{"formula": "Si(111) with hydrogen termination", "case": "reaction Si2H6(g) + H* → Si2H5* + H2(g) (exchange with a surface group; the molecule's Si atom gives one of its own H atoms to the leaving group, and takes the surface's) at a surface Si atom, cell area 1.15 nm²", "xc": "transition-state theory on HSE06-D3(BJ)//r2SCAN+rVV10 with a ωB97M-V cluster correction", "remark": "not checked against measurements", "log10 of the rate constant of crossing the barrier in s⁻¹ (from the adsorbed state, 800 °C)": 3.6}
{"formula": "α-cristobalite SiO2(101) with 4.9 single silanols per nm²", "case": "reaction O-ZrCl3* + H2O → O-ZrCl2(OH)* + HCl (co-reactant's ligand exchange; following O-H* + ZrCl4 → O-ZrCl3* + HCl; the grafted Zr is bonded to one O and one OH of the surface), 1.63 nm² cell", "xc": "transition-state theory on rev-vdW-DF2//r2SCAN+rVV10", "remark": "r2SCAN+rVV10 missed its lab check on barriers; the products lie above the transition state", "log10 of the rate constant of crossing the barrier in s⁻¹ (from the adsorbed state, 400 °C)": 7.6}
{"formula": "H-covered Si(001)-(2×1) with rebonded SB step edges, apart from the reacting sites", "case": "reaction SiH3CH3(g) → SiH2CH3* + H* (dissociative adsorption) at two neighbouring rebonded atoms at a step's foot (bare Ge and bare Ge), 4.73 nm² supercell", "xc": "transition-state theory on r2SCAN+rVV10", "remark": "this method missed its lab check on barriers", "log10 of the rate constant of crossing the barrier in s⁻¹ (from the adsorbed state, 800 °C)": 11.4, "log10 of the rate constant of crossing the barrier in s⁻¹ (from the adsorbed state, 1000 °C)": 11.6}
{"formula": "AlN(10-10) clean surface", "case": "reaction NH3(g) → NH2* + H* (dissociative adsorption; NH2 goes to the Al atom and H to the N atom) at two bonded surface atoms (bare Al and bare N), 1.23 nm² supercell", "xc": "transition-state theory on HSE06-D3(BJ)//r2SCAN+rVV10", "remark": "r2SCAN+rVV10 missed its lab check on barriers", "log10 of the rate constant of crossing the barrier in s⁻¹ (from the adsorbed state, 1100 °C)": 11.0, "log10 of the rate constant of crossing the barrier in s⁻¹ (from the adsorbed state, 1350 °C)": 11.4, "log10 of the rate constant of crossing the barrier in s⁻¹ (from the adsorbed state, 1600 °C)": 11.7}
{"formula": "bare HfO2(-111) in the monoclinic phase", "case": "reaction MoF6 → MoF5* + F* (dissociative adsorption), 1.31 nm² supercell", "xc": "transition-state theory on ωB97M-V//r2SCAN+rVV10", "remark": "r2SCAN+rVV10 missed its lab check on barriers; a higher saddle may lie on the way; a lower path may exist; the saddle covers only a later part of the step", "log10 of the rate constant of crossing the barrier in s⁻¹ (from the start of the path, 100 °C)": 2.4, "log10 of the rate constant of crossing the barrier in s⁻¹ (from the start of the path, 200 °C)": 4.4, "log10 of the rate constant of crossing the barrier in s⁻¹ (from the start of the path, 300 °C)": 5.7, "log10 of the rate constant of crossing the barrier in s⁻¹ (from the start of the path, 400 °C)": 6.6}
{"formula": "otherwise clean Si(001)-(2×1) with one subsurface C atom directly below the reaction site", "case": "reaction SiH2Cl* → SiH2* + Cl* (decomposition of an adsorbed fragment; the group's Cl moves to a surface Si atom that is two bonds from its site, and its Si atom bonds to a surface Si atom that is two bonds from its site) at the two atoms of one dimer (Si-SiH2Cl and Si-Cl), 2.36 nm² supercell", "xc": "transition-state theory on RPBE//r2SCAN+rVV10", "remark": "r2SCAN+rVV10 missed its lab check on barriers; a state with two lone dangling bonds may have a lower, spin-polarized form; other bonds change too", "log10 of the rate constant of crossing the barrier in s⁻¹ (400 °C)": 6.2, "log10 of the rate constant of crossing the barrier in s⁻¹ (600 °C)": 7.7, "log10 of the rate constant of crossing the barrier in s⁻¹ (800 °C)": 8.7, "log10 of the rate constant of crossing the barrier in s⁻¹ (1000 °C)": 9.4}